Compound, Symmetry, System, Functional, Remark, Result
sodium ferrite, No. 12, "Cd_Fe center, 1 in 8", GGA-PBE, -, total magnetic moment per cell 6 μ_B; maximum local spin moment 3.632 μ_B
AlAgSeTe, No. 24, "V_Ag^{×} center, 32-atom cell", GGA-PBEsol, doubtful, total magnetic moment per cell 0.012 μ_B; maximum local spin moment 0.001 μ_B
InGa3As4, Amm2, "neutral As vacancy (next to 2 Ga and 2 In), 32-atom cell", r²SCAN, -, total magnetic moment per cell 0.984 μ_B; maximum local spin moment 0.083 μ_B
GaIn2PAs2, No. 44, "V_As^{×} center (next to 2 Ga and 2 In), 30-atom cell", PBEsol+D3(BJ), doubtful, total magnetic moment per cell 0.001 μ_B; maximum local spin moment 0.000 μ_B
ordered Mg0.5Zn0.5SnO3, No. 146, "V_Sn^{×} center (site 2 of 2), 40-atom cell", WC, -, total magnetic moment per cell 4 μ_B; maximum local spin moment 0.562 μ_B
delafossite silver chromite, No. 166, "Zn_Ag center, 1 in 7", LDA+U, not the ground state, total magnetic moment per cell 20 μ_B; maximum local spin moment 2.908 μ_B
ordered Ge0.5Si2.5N4, No. 6, "V_N^{×} center (site 6 of 8), 28-atom cell", AM05, doubtful, total magnetic moment per cell 0.001 μ_B; maximum local spin moment 0.000 μ_B
ScSbSeTe2, No. 8, "Ge_Sc center (9-fold site), 1 in 6", B3LYP, doubtful, total magnetic moment per cell 1 μ_B
GeSn2N4, Pm, "C substituting for N (site 8 of 8), 1 in 16", GGA-PBE, -, total magnetic moment per cell 1 μ_B; maximum local spin moment 0.385 μ_B
AgLiCl2, No. 160, "Te_Cl center (next to 1 Ag and 3 Li), 1 in 14", DFT-LDA, -, total magnetic moment per cell 1 μ_B; maximum local spin moment 0.279 μ_B
rhombohedral AlBiO3, -, "V_Al^{×} center, 40-atom cell", GGA-PBEsol, doubtful, total magnetic moment per cell 0.404 μ_B; maximum local spin moment 0.021 μ_B
Hg2ZnTeS2, Cm, "neutral Te-on-Zn antisite, 30-atom cell", GGA-PBE, doubtful, total magnetic moment per cell 0.249 μ_B; maximum local spin moment 0.052 μ_B